Computed values

1. theta-Al2O3 [C2/m], Si on Al's site, on the Al site with 4 O neighbours at a mean 1.77 Å, net spin 0 μB at charge +1 and 1 μB at charge 0: DD-r2SCAN (remark: one charge is never the lowest (negative U)) ΔQ (+1/0) 2.32 amu^½ Å, largest atomic displacement between the +1 and 0 charge states 0.22 angstrom
2. Ta(CH3)3Cl2* → Ta(CH3)3Cl* + Cl* over Al-terminated Al3Ta(110) in the presence of 3.6 CH3CH(CH2)CH3 per nm², slab area 1.4 × 10⁻¹⁴ cm² per cell: optB88-vdW//rev-vdW-DF2 (remark: the same calculation in rev-vdW-DF2 missed its lab check on clean surfaces' barriers; the barrier may be too high, as the path starts above the reactants' lowest state; the saddle has no imaginary mode on a rigid slab; the layer rearranges into a higher form than its reference, and a lower one may exist) forward barrier Ea,fwd, referenced to the adsorbed reactant 1.00 eV, transition-state level on the energy profile, with the gas-phase reactant as zero 0.31 eV
3. Hf0.5Zr0.5O2/SiO2 on Si(001), O atom (bonded to 3 Si at 1.77 to 1.82 Å; 4.4 Å from the defect's centre; at the Si/SiO2 interface at the channel's lower face) at an O vacancy (charge +2; 2.3 Å into the amorphous SiO2 from the SiO2/Hf0.5Zr0.5O2 interface nearest the channel's lower face) in a stack: PBEsol ΔSCF on HSE06 geometries (remark: atoms' shifts narrowly missed their lab check; one small model of the interface; includes a wider rearrangement of the stack; atoms move off their sites) O 1s core-level shift relative to the mean binding energy inside the defect-free amorphous SiO2 on the channel's upper face 0.78 eV, initial-state term of the O 1s binding-energy shift relative to the average line in the amorphous SiO2 on the channel's top face without the defect 1.92 eV, O 1s shift, final-state (screening) part, relative to the mean line inside the defect-free amorphous SiO2 on the upper face of the channel -1.14 eV
4. amorphous Ga2O3, O atom (neighbours Ga at 1.91 Å (which has 5 O), Ga at 1.96 Å (4 O), Ga at 1.97 Å (5 O), Ga at 2.14 Å (4 O)), defect-free, quenched sample 5, 1 eV broadening, energy scale calibrated to ZnO's measured peak: r2SCAN with a full core hole (remark: not checked against measurements; a learned potential made the glass) maximum cross-section σ_max of the 1st of 3 O K-edge absorption peaks 1.53 Mb, oxygen K-edge photoabsorption cross section at peak 2 of 3 0.96 Mb, O K-edge NEXAFS cross section at the 3rd of 3 maxima 0.33 Mb
5. amorphous indium gallium zinc oxide with an atomic ratio of In:Ga:Zn = 2:3:1, O atom (neighbours Ga at 1.89 Å (which has 4 O), Zn at 2.02 Å (4 O), Zn at 2.04 Å (4 O), In at 2.13 Å (5 O); 2.64 Å from the defect) at an O vacancy (charge +2; the missing O was bonded to 2 In and 2 Ga; nearest metals Ga at 2.2 Å, In at 2.4 Å, In at 2.5 Å, Ga at 3.0 Å and Ga at 3.3 Å): HSE06 ΔSCF on r2SCAN geometries (remark: not checked against measurements; a learned potential made the glass; without the cell's charged background, about 0.2 eV higher per unit of positive charge) O 1s core-level binding energy shift relative to the O average in the defect-free film 1.13 eV
6. reaction Hf(N(CH3)2)4(g) + SiH3Cl(g) → HfSi(s) + 4 CH3NCH2(g) + 3 H2(g) + HCl(g): rev-vdW-DF2 (remark: this method missed its lab check, putting depositions too far uphill) electronic energy change of the reaction, ΔE 5.63 eV, free energy of reaction, ΔGr, at 200 °C and a partial pressure of 1 bar for each gas 1.11 eV, free energy of reaction, ΔGr, at 300 °C and a partial pressure of 1 bar for each gas 0.31 eV, free energy of reaction, ΔGr, at 400 °C and a partial pressure of 1 bar for each gas -0.49 eV
7. a-Zn2SiO4, reaction Zn-O + CH3OH → Zn-OCH3 + H-O of one molecule with one Zn-O bond, at a representative 2.11 Å Zn–O bond, with the attacked Zn coordinated by 4 O, and the leaving O by 1 Si and 3 Zn at 83°, 85° and 125° to that bond: PBE0-D3(BJ) on r2SCAN+rVV10 geometries (remark: a learned potential made the glass; a higher saddle may lie on the way) computed electronic gap of the cell at k = 0 in the transition state (TS) 5.02 eV
8. C [Fd-3m], As on C's site next to N on C's site, charge +1, spin 1/2, about Cs symmetry, nucleus: C with 3 C at 1.48 to 1.49 Å, with the most spin: DD-PBE0 on HSE06 geometries carbon-13 contact hyperfine coupling 156 MHz, axial component b of the carbon-13 hyperfine tensor (A∥ = a + 2b) 70.6 MHz, Voronoi atomic spin population ρ 0.589 electrons
9. amorphous indium gallium zinc oxide with an atomic ratio of In:Ga:Zn = 3:2:1, O atom (bonded to 1 In, 1 Ga and 2 Zn; 2.68 Å from the defect) at an O vacancy holding one H (charge +1; as H on metal; the missing O was bonded to 1 In, 1 Ga and 2 Zn; nearest metals In at 2.0 Å, Zn at 2.1 Å, Zn at 2.3 Å, Ga at 2.5 Å and In at 3.6 Å): r2SCAN (remark: not checked against measurements; a learned potential made the glass; includes a lasting rearrangement of the glass; without the cell's charged background, about 0.2 eV higher per unit of positive charge; with the core hole its sign may differ) initial-state O 1s core-level binding energy shift relative to the O average in the defect-free film 0.88 eV, initial-state oxygen 1s core-electron binding energy minus that of the same atom without the defect 0.34 eV
10. lone Ag adatom on stepped Pd(111) at the B step (triangular microfacet): transition-state theory on RPBE with PBEsol's prefactor (remark: the same calculation in r2SCAN+rVV10 missed its lab check on barriers; the slab's magnetism may be an artefact) per-path rate constant for hopping along the foot of the step at 25 °C 2.1e+07 s⁻¹, per-path rate constant for hopping along the foot of the step at 100 °C 2.1e+08 s⁻¹, per-path rate constant for hopping along the foot of the step at 250 °C 2.7e+09 s⁻¹, per-path rate constant for hopping along the foot of the step at 400 °C 1.2e+10 s⁻¹
11. H_Si in TaSi2(10-12) (Si-terminated, top-plane site), H against the vacancy wall, formation of the vacancy counted: RPBE on rescaled rev-vdW-DF2 geometries (remark: the same calculation in rev-vdW-DF2 missed its lab check on pure metals) replacement energy of Si by H, with ½ H2(g) as the H source and solid Si as the Si reservoir 0.76 eV, segregation energy E_seg with respect to the same type of site at a depth of 4.2 Å (negative if this site is favoured) -1.67 eV
12. amorphous Ga-Zn mixed oxide with a molar Ga-to-Zn ratio of 1:1, Zn atom (bonded to 4 O; 2.92 Å from the defect) at interstitial H (charge -1; as H on metal; nearest metals Ga at 1.5 Å, Zn at 2.8 Å, Zn at 2.9 Å, Ga at 3.1 Å and Ga at 3.2 Å): r2SCAN (remark: such values missed their lab check; a learned potential made the glass; usually not the lowest form at this charge) nuclear quadrupole coupling constant C_Q of ⁶⁷Zn -21.1 MHz, electric-field-gradient (EFG) asymmetry η 0.56
13. amorphous HfO2 with 6.7 OH per nm², C atom (in C12H29N3Ta; bonded to N and 3 C) of the adsorbed product of the step O-H* + Ta(NtBu)(NEt2)3 → O-Ta(NtBu)(NEt2)2* + HNEt2, coverage 0.84 per nm²: r2SCAN ΔSCF on r2SCAN+rVV10 geometries (remark: its lab check passed, but had no case like this; one small patch, and a learned potential made the glass; the product may have lower forms) C 1s binding energy (referenced to the vacuum level of the adsorbate-free surface, calibrated to one measured line) 290.06 eV
14. bare Si0.5Ge0.5(100), with buckled dimers (p(2×2)), C atom (in C4H10AlO; bonded to H, O and 2 C) of reacted AlMe2(OiPr) (split into C4H10AlO (on Ge and Si) and CH3 (on Si)), coverage 0.82 per nm²: r2SCAN+rVV10 (remark: one random arrangement of the alloy; other products may be lower) C-H bond distance 1.10 angstrom, C-O bond distance 1.48 angstrom, bond length d(C-C) 1.51 angstrom, height along the surface normal, measured from the adsorbate-free slab's topmost heavy atom 2.1 angstrom
15. SiHCl3* → SiHCl2* + Cl* on the Si-terminated CoSi2(111) surface with 3.4 acac/nm² preadsorbed, 1.49 nm² cell, acac: acetylacetonate: harmonic transition-state theory on r2SCAN+rVV10//rev-vdW-DF2 (remark: the same calculation in rev-vdW-DF2 missed its lab check on clean surfaces' barriers; the layer rearranges into a lower form than its reference; the layer has a lower arrangement that the search missed; the barrier may be too high, as the path starts above the reactants' lowest state; counts from the reactant's rearranged layer; the top may be too high, as its layer is in a higher form than the reactant's; the barrier may be too low, as DFT didn't follow the whole path) log10 kf(200 °C) in s⁻¹ -9.8, log10 kf(300 °C) in s⁻¹ -5.8, log10 kf(400 °C) in s⁻¹ -3.0
16. W self-diffusion along the coincidence interface of W(110) with Al-terminated α-Al2O3(0001), 11:4 surface unit cells, twist angle 7.1°, in-plane strain in Al2O3 of 3% and -3.4%: RPBE (remark: the same calculation in r2SCAN missed its lab check; an idealized interface; metastable, as the host can rebuild around the defect; the cell's two interfaces act on each other across the thin layer) self-interstitial migration barrier along [-111] (W) 2.18 eV, self-interstitial migration barrier along [1-12] (W) 2.18 eV